Simulation summary

crystal & space group & case & method & remark & result \\
\hline
Nb$_2$Fe$_3$Ir & R$\bar{3}$m, rhombohedral & - & r2SCAN meta-GGA & - & EFG V$_{zz}$ (Ir) -6.12 ×10²¹ V/m²; EFG asymmetry (Ir) 0.00; Ir NQCC (absolute value) 121 MHz; position of the highest-frequency peak in the iridium NQR spectrum 60.4 MHz \\
PtAuTe$_4$ & C2/m, monoclinic & 197Au nuclear gamma resonance (NGR) spectrum & r2SCAN+rVV10 & - & Mössbauer quadrupole splitting of gold -1.20 mm/s; EFG V$_{zz}$ (Au) -11.2 ×10²¹ V/m²; EFG asymmetry (Au) 0.21 \\
KRuV2O8 & C2/m & - & r2SCAN shifted to the HSE06 gap & - & long-wavelength limit of the optical refractive index n$_∞$ 2.21; high-frequency dielectric constant 4.87; index of refraction n for 589 nm light 2.45; long-wavelength refractive-index anisotropy 0.160; Δn at 589 nm 0.424; direct absorption onset at α = 1 μm⁻¹ 2.27 eV \\
HfCrIn$_5$ & P4/mmm, tetragonal & - & r2SCAN + spin-orbit coupling & - & magnetocrystalline anisotropy coefficient -0.13 MJ/m³; magnetocrystalline anisotropy energy -0.13 meV per magnetic atom \\
Co$_5$Rh & C2/m, monoclinic & - & r2SCAN + spin-orbit coupling & - & magnetocrystalline anisotropy coefficient 0.11 MJ/m³; magnetocrystalline anisotropy energy 0.0099 meV per magnetic atom; μ₀H_a 0.16 T; magnetic hardness parameter 0.21; theoretical limit of the magnetic energy product (BH)_max 208 kJ/m³ \\
Bi$_6$GeTe$_{10}$ & R$\bar{3}$m, rhombohedral & - & r2SCAN + spin-orbit coupling & The undoped crystal's own electrons and holes change the coefficient by 10 μV/K or more up to 10¹⁹ per cm³ at 300 K, up to 10²⁰ at 600 K and up to 10²⁰ at 900 K, and the second set's often at heavier doping and lower temperature too. Those values, of which some even have their sign reversed, hang on the gap, and on giving electrons and holes the same relaxation time. r2SCAN usually makes a gap too narrow. HSE06 gives these bands a gap of 0.02 eV & Seebeck coefficient S of the undoped material at 300 K -11 μV/K; Seebeck coefficient S of the undoped material at 600 K 3 μV/K \\
Ca4Pd3Pt & P4/mmm & - & r2SCAN meta-GGA & - & EFG V$_{zz}$ (Pt) -0.10 ×10²¹ V/m²; EFG asymmetry (Pt) 0.00 \\
Ba$_2$Pt$_3$O$_8$ & C2/m, monoclinic & - & r2SCAN meta-GGA & - & effective mass of the hole polaron 4.8 m_e \\
La$_6$IrZn$_5$ & Cmmm, orthorhombic & - & r2SCAN meta-GGA & - & EFG V$_{zz}$ (Ir) -7.88 ×10²¹ V/m²; EFG asymmetry (Ir) 0.95; Ir NQCC (absolute value) 155 MHz; position of the highest-frequency peak in the iridium NQR spectrum 88.6 MHz \\
cadmium pyroborate & P$\bar{1}$, triclinic & manganese replacing cadmium (MnCd), site 2i at 0.25 0.78 0.63, in the growth that favours it most & r2SCAN with HSE06 band edges & - & defect formation energy at mid-gap -0.06 eV \\
weberite-type Y$_3$TaO$_7$ & C222$_1$, orthorhombic & iron replacing tantalum (FeTa), in the growth that favours it most & r2SCAN with HSE06 band edges & further charges may be stable & formation energy at the VBM for charge state +1 0.22 eV; formation energy at the VBM for charge state 0 0.94 eV \\
Ag2CuSbS4 & I-42m & - & HSE06 + spin-orbit coupling & - & Seebeck coefficient along a at zero doping and T = 600 K -345 μV/K; Seebeck coefficient along a at zero doping and T = 900 K -242 μV/K; thermoelectric power of the undoped crystal parallel to the c axis at 600 K -266 μV/K; thermoelectric power of the undoped crystal parallel to the c axis at 900 K -141 μV/K \\
Co8Ir & I4/mmm & - & r2SCAN meta-GGA & - & EFG V$_{zz}$ (Ir) 2.17 ×10²¹ V/m²; EFG asymmetry (Ir) 0.00; Ir NQCC (absolute value) 42.8 MHz; position of the highest-frequency peak in the iridium NQR spectrum 21.4 MHz \\
Gd$_3$Ni$_2$Hg$_2$ & Cmmm, orthorhombic & - & r2SCAN meta-GGA & - & Hg NQCC (absolute value) 116 MHz; position of the highest-frequency peak in the mercury NQR spectrum 58.7 MHz \\
Ca$_2$Ag$_5$Au$_4$ & Fmmm, orthorhombic & - & r2SCAN meta-GGA & - & Au NQCC (absolute value) 259 MHz; position of the highest-frequency peak in the gold NQR spectrum 130 MHz \\
a-Ni–Cu–P (51 at.% Ni, 30 at.% Cu and 19 at.% P) & - & - & r2SCAN meta-GGA & a learned potential made the glass & Young's modulus 93.604 GPa \\